1. InSb in Cmcm, -1% biaxial strain in the (010) plane: DFT (r2SCAN) longest distance from Sb to its first shell of neighbours 3.988 Å, strain normal to the (010) plane 0.595 %
2. BaSbH in P1, No. 1, -3% biaxial strain in the (010) plane: DFT-PBEsol longest distance from Sb to its first shell of neighbours 2.902 Å, strain normal to the (010) plane 2.361 %
3. Bi3SbS3 in P21/m, No. 11, +2% biaxial strain in the (100) plane: DFT (r2SCAN) longest distance from Sb to its first shell of neighbours 3.550 Å, strain normal to the (100) plane -1.724 %
4. In5GaSb6 in C222, No. 21, +3% biaxial strain in the (010) plane: DFT (r2SCAN) longest distance from Sb to its first shell of neighbours 2.879 Å, strain normal to the (010) plane -3.120 %
5. MnSbS2Br in C2/m, No. 12, -1% biaxial strain in the (001) plane: DFT (r2SCAN) longest distance from Sb to its first shell of neighbours 3.015 Å, strain normal to the (001) plane 0.837 %
6. BaSbAs in P21/m, No. 11, -1% uniaxial strain along [001]: DFT (r2SCAN) longest distance from Sb to its first shell of neighbours 2.898 Å, mean transverse strain 0.267 %
7. In6N2P3Sb in Pm, No. 6, +1% biaxial strain in the (010) plane: DFT (r2SCAN) longest distance from Sb to its first shell of neighbours 2.790 Å, strain normal to the (010) plane -0.876 %
8. Sb4As2TeS3 in Cm, -0.8% uniaxial strain along [010]: HSE06+D3 longest distance from Sb to its first shell of neighbours 2.816 Å, mean transverse strain 0.340 %